Computed values

CaMg2Bi2 [P-3m1]
functional: GGA-PBEsol
E_form: -0.57 eV per atom